{"compound": "Ba3 Pd2", "space_group": "R-3c, no. 167", "method": "r2SCAN", "saturation magnetization [T]": 0.011, "P(EF) [%]": -37}
{"compound": "Ba4PtSeBr2", "space_group": "P2/m", "method": "r2SCAN+rVV10", "saturation magnetization [T]": 0.064, "P(EF) [%]": 45}